First-principles data

HSE06 on r2SCAN geometries gives an O atom (neighbours Zn at 1.87 Å (which has 3 O), Ga at 1.88 Å (4 O), In at 2.01 Å (5 O); 4.05 Å from the defect) at an O vacancy holding one H (charge 0; as H on metal; the missing O was bonded to 2 In, 1 Ga and 1 Zn; nearest metals Ga at 1.8 Å, In at 2.0 Å, In at 2.5 Å, Zn at 2.6 Å and In at 3.2 Å) in a-InGaZnO4 (low density, 5.53 g/cc) (remark: a learned potential made the glass; this form is never the stable one in HSE06) a s-projected atomic spin population (PAW sphere) of 0.005 electrons and a p-projected spin density integrated over the atomic PAW sphere of 0.060 electrons.
HSE06 on r2SCAN geometries gives a Ga atom (neighbours O at 1.83, 1.84 and 1.86 Å; nearest metal Ga at 3.11 Å; 2.56 Å from the defect) with the most spin in its sphere at an O vacancy holding one H (charge 0; as H on metal; the missing O was bonded to 3 Ga; nearest metals Ga at 1.6 Å, Ga at 2.2 Å, Ga at 2.6 Å, Ga at 2.8 Å and Ga at 3.1 Å) in a-In-Ga-O (cation ratio In:Ga = 1:2) (remark: a learned potential made the glass; this form is never the stable one in HSE06) a s-projected atomic spin population (PAW sphere) of 0.072 electrons, a p-projected spin density integrated over the atomic PAW sphere of 0.085 electrons and a d-projected spin population within the atomic PAW sphere of 0.011 electrons.
HSE06 on r2SCAN geometries predicts that an O atom (neighbours Zn at 1.95 Å (which has 2 O), Zn at 2.06 Å (4 O), In at 2.23 Å (6 O), In at 2.28 Å (6 O); 3.77 Å from the defect) at an O vacancy holding one H (charge 0; as H on metal; the missing O was bonded to 1 In and 2 Zn; nearest metals Zn at 1.9 Å, In at 2.2 Å, Zn at 2.2 Å, In at 2.8 Å and Zn at 3.1 Å) in amorphous In-Ga-Zn-O (In:Ga:Zn = 2:1:3) (remark: a learned potential made the glass; it may ionize in a larger cell; this form is never the stable one in HSE06) has a s-projected atomic spin population (PAW sphere) of 0.008 electrons and a p-projected spin density integrated over the atomic PAW sphere of 0.044 electrons.
LAK on r2SCAN geometries predicts that an In atom (neighbours O at 2.03, 2.06 and 2.10 Å; nearest metal Zn at 2.70 Å; 3.54 Å from the defect) with the most spin in its sphere at an O vacancy holding one H (charge 0; as H on metal; the missing O was bonded to 2 In and 1 Zn; nearest metals Zn at 1.8 Å, In at 1.8 Å, In at 3.3 Å, Ga at 3.5 Å and In at 3.5 Å) in amorphous In-Ga-Zn-O (In:Ga:Zn = 4:2:3) (remark: a learned potential made the glass; it may ionize in a larger cell; this form is never the stable one in HSE06) has a s-projected atomic spin population (PAW sphere) of 0.153 electrons, a p-projected spin density integrated over the atomic PAW sphere of 0.091 electrons and a d-projected spin population within the atomic PAW sphere of -0.004 electrons.